Simulation summary

Crystal, Space group, Method, Remark, Energy of mixing from CdTe and CdSe in the P3121 structure [meV/atom]
Cd₃TeSe₂, C2, LDA, doubtful: it includes the strain energy of another functional's geometry, 10.09
Cd₆TeSe₅, P1, HSE06, doubtful: it includes the strain energy of another functional's geometry, 8.934